Simulation summary

formula & case & method & remark & result \\
\hline
N2H4* → NH2NH* + H* on Mo(110) precovered with 3.6 PF3/nm² & 1.12 nm² surface supercell & RPBE//rev-vdW-DF2 & the barrier may be too high, as the path starts above the reactants' lowest state; any barrier to entering the layer is left out & TS energy vs. gas-phase reactant -0.44 eV \\
surface reaction HCOOH(ads) → HCOO(ads) + H(ads) on Rh(111) precovered with 1.9 ethylcyclopentadienyl groups per nm² & 1.57 nm² surface supercell & r2SCAN+rVV10//rev-vdW-DF2 & the same calculation in rev-vdW-DF2 missed its lab check on clean surfaces' barriers; any barrier to entering the layer is left out; the slab's lower magnetic state isn't used & TS energy vs. gas-phase reactant -0.69 eV \\
the reaction Ti(CH3CH(CH3)O)4* → Ti(CH3CH(CH3)O)3(CH3C(CH3)O)* + H* on Si-terminated C54-TiSi2(111) precovered with 17.6 Ti per nm² & 1.82 nm² cell & optB88-vdW//rev-vdW-DF2 & the same calculation in rev-vdW-DF2 missed its lab check on clean surfaces' barriers; the surface itself rearranges; only an estimate, as no saddle converged & TS energy vs. gas-phase reactant -5.12 eV; ΔE_a,app (covered − clean), with gas-phase reference states -4.18 eV \\
Ir(CH2CHCH2)(CO)3* → Ir(CH2CHCH)(CO)3* + H* on Ir(111) precovered with 5.6 CO/nm² & 1.61 nm² surface supercell & r2SCAN+rVV10//rev-vdW-DF2 & the same calculation in rev-vdW-DF2 missed its lab check on clean surfaces' barriers; the barrier may be far too high, as the path may not begin at the reactant's lowest pose & TS energy vs. gas-phase reactant -3.13 eV; ΔE_a,app (covered − clean), with gas-phase reference states 0.85 eV \\
scission of surface-bound (CH3)2NNH2 into surface-bound N(CH3)2 and NH2 on Ru(0001) predosed with O to 9.8 atoms/nm² & 1.02 nm² surface supercell & r2SCAN+rVV10//rev-vdW-DF2 & the same calculation in rev-vdW-DF2 missed its lab check on clean surfaces' barriers; any barrier to entering the layer is left out & TS energy vs. gas-phase reactant -1.52 eV \\
reaction NiCp(NO)* → Ni(cyclo[CCHCHCHCH])(NO)* + H* on Al/Ni-terminated NiAl(110) precovered with 4.3 C2H5 per nm² & 0.94 nm² surface supercell & optB88-vdW//rev-vdW-DF2 & the same calculation in rev-vdW-DF2 missed its lab check on clean surfaces' barriers; the barrier may be too high, as the path starts above the reactants' lowest state; the layer rearranges into a higher form than its reference, and a lower one may exist & TS energy vs. gas-phase reactant 0.28 eV; ΔE_a,app (covered − clean), with gas-phase reference states 0.85 eV \\
the reaction SiH3N(CH3)2* → N(CH3)2* + SiH3* on Si-terminated CoSi2(111) precovered with 1.8 PF3 per nm² & 1.12 nm² cell & optB88-vdW//rev-vdW-DF2 & the same calculation in rev-vdW-DF2 missed its lab check on clean surfaces' barriers; a lower path may have been missed; any barrier to entering the layer is left out & TS energy vs. gas-phase reactant -0.52 eV \\
SiHCl3* → SiCl3* + H* on Co/Si-terminated CoSi(100) with 4.3 preadsorbed PF3 per nm² & 1.17 nm² surface supercell & RPBE//rev-vdW-DF2 & - & TS energy vs. gas-phase reactant 1.53 eV \\
the reaction SiH2I2* → SiHI2* + H* on Ni/Si-terminated NiSi(111) precovered with 6.9 Cl per nm² & 1.16 nm² cell & optB88-vdW//rev-vdW-DF2 & the same calculation in rev-vdW-DF2 missed its lab check on clean surfaces' barriers & TS energy vs. gas-phase reactant 0.36 eV \\